PdNiO2 (space group R-3m, No. 166), +1% biaxial strain in the (0001) plane; HSE06; average DOS within approximately ±0.2 eV of the Fermi level 0.464 states/eV per atom; ⟨vF⟩ 3.791 10⁵ m/s; strain-induced change in total energy 2.155 meV/atom; mean in-plane normal stress in the tension-positive convention 3.196 GPa
Cu2FeBr4 (space group I-42m, No. 121); r2SCAN+rVV10; magnetic moment per atom 0.00 Bohr magnetons per atom
TaAuPtNi (space group I-4m2, No. 119); PET-OMat-S (machine-learned potential); lowest zone-center optical phonon frequency (negative if imaginary) 89.84 cm^-1
WMoRu3Ag3 (space group Amm2, No. 38); PET-OMAD-S (machine-learned potential); bulk modulus 198 GPa